crystal & system & method & remark & result \\
\hline
Ge(100)-(2×1), with one OH and one H on each dimer, and every OH on the same side of the row & Cl atom (bonded to Ge of the surface; accepting an H bond from O) of reacted HCl (split into Cl (on Ge) and H2O (with OH from the slab, with no bond to the surface)), coverage 0.78 per nm² & r2SCAN ΔSCF on r2SCAN+rVV10 geometries & not checked against measurements; other products may be lower & core-level Cl 2p3/2 binding-energy shift (relative to Cl bonded to H in gaseous HCl) -3.84 eV; initial-state part of the Cl 2p3/2 shift (relative to Cl bonded to H in gaseous HCl) -0.37 eV; final-state (screening) part of the Cl 2p3/2 shift (relative to Cl bonded to H in gaseous HCl) -3.47 eV \\
clean hexagonal La₂O₃(0001) & Cl atom (bonded to 3 La of the surface) of reacted Si2Cl6 (split into Cl4Si2 (on La and O) and 2 × Cl (on La)), adsorbed at a surface density of 0.83 × 10¹⁴ per cm² & r2SCAN ΔSCF on r2SCAN+rVV10 geometries & not checked against measurements; other products may be lower; a little less sure, as it converged slowly & core-level Cl 2p3/2 binding-energy shift (relative to Cl bonded to Si in gaseous Si2Cl6) -4.03 eV; final-state (screening) part of the Cl 2p3/2 shift (relative to Cl bonded to Si in gaseous Si2Cl6) -1.43 eV \\
gaseous aluminium trichloride dimer (Al2Cl6) & Cl atom (bonded to 2 Al; one of 2 alike), gas phase, single molecule & all-electron r2SCAN ΔSCF on r2SCAN+rVV10 geometries & its lab check passed, but lacked some of these elements & core-level Cl 2p3/2 binding-energy shift (relative to Cl bonded to H in gaseous HCl) 0.17 eV \\
Si(100)-2×1 surface saturated with H–Si–Si–OH dimers, all oriented the same way within a row & Cl atom (in Cl2S, which has no bond to the surface; bonded to S; one of 2 alike) of reacted SOCl2 (split into Cl2S (with no bond to the surface) and O (on Si)), adsorbed at a surface density of 0.85 × 10¹⁴ per cm² & PBEsol ΔSCF on r2SCAN+rVV10 geometries & not checked against measurements; the surface is metastable, as it has a lower form; other products may be lower; less sure, as electrons probably drifted into a level that the hole pulls down & core-level Cl 2p3/2 binding-energy shift (relative to Cl bonded to S in gaseous SOCl2) -1.79 eV \\